Calculated properties

Mg on Al's site in wurtzite AlN (P63mc) (charge -1, no free-carrier scattering, 1e20 defects/cm³, 300 K, relaxation-time approximation) was studied in PBEsol (partly with r²SCAN force constants) + T-matrix and Boltzmann transport (remark: the same calculation in r2SCAN missed its lab check on dopants that give free carriers; the defect's scattering is probably a little low), where its upper cutoff frequency for 50% of the cumulative phonon thermal conductivity equals 4.4 THz and its cutoff phonon mean free path for 50% accumulation of κ_lat equals 330 nm. Within r²SCAN + T-matrix and Boltzmann transport, the oxygen monovacancy (V_O) in α-beryllia (BTE-RTA at 300 K, neutral defect density of 1e20 cm^-3) (remark: this method missed its lab check; a lower structure may have been missed; this charge state may not be the stable one) is found to have an upper cutoff frequency for 50% of the cumulative phonon thermal conductivity of 8.3 THz and a cutoff phonon mean free path for 50% accumulation of κ_lat of 58 nm. Co(B) in zinc blende boron monophosphide (F-43m) (charge state +1, 1 unpaired electron, free-carrier scattering neglected, defect concentration 1 × 10²⁰ cm⁻³, T = 300 K, RTA) was studied in PBEsol (partly with r²SCAN force constants) + T-matrix and Boltzmann transport (remark: the same calculation in r2SCAN missed its lab check on dopants that give free carriers; leaves out scattering by the defect's spin or reorientation; rough, as its spin state depends on the k-points), where its upper cutoff frequency for 50% of the cumulative phonon thermal conductivity equals 6.8 THz and its cutoff phonon mean free path for 50% accumulation of κ_lat equals 52 nm. Within r²SCAN + T-matrix and Boltzmann transport, Mo on Hf's site in monoclinic HfO2 (P21/c) (charge +2, no free-carrier scattering, 1e20 defects/cm³, 300 K, relaxation-time approximation) (remark: this method missed its lab check on dopants that give free carriers; the defect's scattering is probably a little low; the host's anharmonic force constants fit less well than usual) is found to have an upper cutoff frequency for 50% of the cumulative phonon thermal conductivity of 2.2 THz and a cutoff phonon mean free path for 50% accumulation of κ_lat of 41 nm.